Calculated properties

## α-quartz silicon(IV) oxide, arsenic on the silicon site paired with nitrogen on the oxygen site
r2SCAN results
binding energy (positive if they attract) (As_Si(+1) + N_O(0) → As_Si–N_O(+1)): 0.64 eV
binding energy (positive if they attract) (As_Si(+1) + N_O(-1) → As_Si–N_O(0)): 2.76 eV

## m-hafnium(IV) oxide, lanthanum on the hafnium site paired with a hydrogen interstitial
PBE0 results
remark: the host may rearrange around La_Hf–H_i(+2); the host may rearrange around La_Hf(+1)
binding energy (positive if they attract) (La_Hf(+1) + H_i(+1) → La_Hf–H_i(+2)): 0.11 eV

## bixbyite In2O3 [Ia-3], Sn on In's site next to a vacancy of O
HSE06 results
binding energy (positive if they attract) (Fermi level at the host's own trapped hole's level): -0.94 eV
binding energy (positive if they attract) (Fermi level at mid-gap): -0.94 eV
binding energy (positive if they attract) (Fermi level at the conduction band's bottom): -0.05 eV
binding energy (positive if they attract) (between neutral defects): -0.05 eV

## β-gallium sesquioxide, sulfur on the oxygen site paired with the gallium vacancy
PBE0 results
remark: S_O–v_Ga(+5) may not be converged; S_O–v_Ga can rearrange into a lower defect; S_O(+4) may not be converged; the host may rearrange around S_O(+4); v_Ga(+1) can rearrange into a lower defect; the host may rearrange around v_Ga(+1); v_Ga can rearrange into a lower defect
binding energy (positive if they attract) (S_O(+4) + v_Ga(+1) → S_O–v_Ga(+5)): 7.35 eV